Simulation summary

WN (space group Pm-3m), interstitial H by r²SCAN → binding energy of one added H atom -0.10 eV, volume that one added H atom takes up 1.0 Å³, change of the cell's net moment with one H atom added 0.00 μB
Ni2IrPd7 (space group P4/mmm), interstitial H by r²SCAN → binding energy of one added H atom 0.07 eV, volume that one added H atom takes up 3.7 Å³, change of the cell's net moment with one H atom added -0.91 μB, net moment lost on adding one H atom 0.91 μB
Fe2MnGe (space group Cmcm), H interstitial (H(i)) by r²SCAN → binding energy of one added H atom 0.00 eV, volume that one added H atom takes up -0.3 Å³, change of the cell's net moment with one H atom added -1.08 μB, net moment lost on adding one H atom 1.08 μB
Mo2Be3Si (space group P4332), H interstitial (H(i)) by r²SCAN → binding energy of one added H atom -1.10 eV, volume that one added H atom takes up 2.9 Å³, change of the cell's net moment with one H atom added 0.00 μB
PrMgPt (space group P-62m), H interstitial (H(i)) by r²SCAN (remark: 4f moments left out) → binding energy of one added H atom 0.25 eV, volume that one added H atom takes up 1.8 Å³, change of the cell's net moment with one H atom added 0.00 μB
PmAlO3 (space group Pnma), interstitial H by r²SCAN (remark: 4f moments left out) → binding energy of one added H atom -3.63 eV, volume that one added H atom takes up 3.9 Å³, change of the cell's net moment with one H atom added 1 μB
SrPd2As2 (space group I4/mmm), H interstitial (H(i)) by GGA-PBEsol → binding energy of one added H atom -0.66 eV, volume that one added H atom takes up 3.9 Å³, change of the cell's net moment with one H atom added 0.00 μB
Y2Mo2O7 (space group I41/a), H interstitial (H(i)) by r2SCAN+U → binding energy of one added H atom -0.67 eV, volume that one added H atom takes up 5.9 Å³, change of the cell's net moment with one H atom added 1 μB
B2 NiGa (space group Pm-3m), H interstitial (H(i)) by r²SCAN → binding energy of one added H atom -1.10 eV, volume that one added H atom takes up 4.1 Å³, change of the cell's net moment with one H atom added 0.00 μB
K3Fe2Co10As36 (space group P1), H interstitial (H(i)) by r²SCAN → binding energy of one added H atom -1.03 eV, volume that one added H atom takes up 5.2 Å³, change of the cell's net moment with one H atom added 1.25 μB
Th6Pd16Al7 (space group Fm-3m), H interstitial (H(i)) by r²SCAN → binding energy of one added H atom 0.85 eV, volume that one added H atom takes up 1.6 Å³, change of the cell's net moment with one H atom added 0.00 μB
fluorite-type NiSi2, H interstitial (H(i)) by LDA → binding energy of one added H atom -1.20 eV, volume that one added H atom takes up -0.3 Å³, change of the cell's net moment with one H atom added 0.00 μB